Calculated properties

Mg2Hg4SeS5 in P1 | r2SCAN meta-GGA | heat of formation -0.7 eV/atom
Al$_2$Se$_2$S in P1, #1 | HSE06 hybrid DFT | heat of formation -1.0 eV/atom
Ag2HgBr4 in I-4 | PET-OMat-S (machine-learned potential) | heat of formation -0.5 eV/atom
SrBa$_3$O$_3$ in R3m, #160 | N12 | heat of formation -2.0 eV/atom
GaMn$_2$Mo in Fm$\bar{3}$m, #225 | BEEF-vdW (remark: doubtful: it includes the strain energy of another functional's geometry) | heat of formation 0.0 eV/atom
Lu$_4$SrBa$_2$O$_9$ in R3, #146 | MACE-MPA-0 (machine-learned potential) | heat of formation -3.4 eV/atom
CdI2 in P-3m1 | mBEEF (remark: doubtful: it includes the strain energy of another functional's geometry) | heat of formation -0.7 eV/atom [experiment: CdI2 (hexagonal): formation enthalpy -203.3 kJ/mol (298 K)]
ordered Sr$_{1.5}$Ca$_{0.5}$AuP in Cm, #8 | PET-OMat-S (machine-learned potential) | heat of formation -0.9 eV/atom
FeMnBaAs$_2$ in I$\bar{4}$m2, #119 | r2SCAN+rVV10 (remark: doubtful: it includes the strain energy of another functional's geometry) | heat of formation -0.7 eV/atom
Sc$_2$MgSe in R$\bar{3}$m, #166 | HSE06 hybrid DFT (remark: doubtful: it includes the strain energy of another functional's geometry) | heat of formation -0.9 eV/atom
ordered Sc$_2$Te$_{2.5}$Se$_{0.5}$ in C2, #5 | SevenNet-l3i5+D3(BJ) (machine-learned potential) | heat of formation -1.3 eV/atom
LiFeTi2O6 in R3 | WC (remark: not the ground state; doubtful: it includes the strain energy of another functional's geometry) | heat of formation -2.5 eV/atom
Zn$_3$Ti$_9$C$_2$N in P$\bar{3}$m1, #164 | HSE06 hybrid DFT (remark: doubtful: it includes the strain energy of another functional's geometry) | heat of formation -0.7 eV/atom
ZrPt4Hg3Au in Fmm2 | r2SCAN meta-GGA | heat of formation -0.1 eV/atom
PdAg$_2$ScIn$_2$ in I4/mmm, #139 | r2SCAN meta-GGA | heat of formation -0.3 eV/atom
Sc$_4$SiPS$_2$ in I$\bar{4}$m2, #119 | r2SCAN meta-GGA | heat of formation -1.7 eV/atom